Simulation summary

tetragonal ZrTaRu2 (P4/mmm) by PBEsol => lowest zone-center optical phonon frequency (negative if imaginary) 103.2 1/cm
orthorhombic TaSb2 (Immm) by HSE06 => density of states within about 0.2 eV of the Fermi energy 0.640 states/eV per atom
trigonal MgCdHgTe3 (P3m1) by PBEsol+D3 (remark: doubtful: it includes the strain energy of another functional's geometry) => formation energy -0.37 eV per atom
1T-NbSe2 (P-3m1), +3.6% shear strain between [11-20] and [0001] by rVV10 => average nearest-neighbor distance 2.637 angstrom, smallest first-neighbour distance of selenium 2.637 angstrom, maximum first-shell bond length around selenium 2.643 angstrom
rhombohedral Sr3TaVO8 (R3m) by TM (remark: doubtful) => orientationally averaged effective hole mass (harmonic average) 2.355 m_0
monoclinic ordered Cs1.5Rb0.5PdTe2 (C2) by r²SCAN (remark: doubtful) => εs 9.8
tetragonal CaNbO3 (I4/mcm) by AM05 (remark: doubtful: it includes the strain energy of another functional's geometry) => formation energy -2.96 eV per atom
CsRb2Bi (Fm-3m) by PBEsol => lowest zone-center optical phonon frequency (negative if imaginary) 38.46 1/cm